Simulation summary

We ran optB88-vdW on NbV2C2 (R-3m, no. 166) and found that its volume is 11.2 Å³ per atom.